First-principles data

compound; case; method; mean Born effective charge of Cd [e]; mean Born effective charge of Hf [e]; mean Born effective charge of O [e]
polar Pca2₁ phase of HfO₂ with 6.25 cat.% Cd and compensating vacancies on 3.12% of O sites; zero pressure, one Hf₃₀Cd₂O₆₂ SQS; r2SCAN+rVV10; 2.45; 5.16; -2.57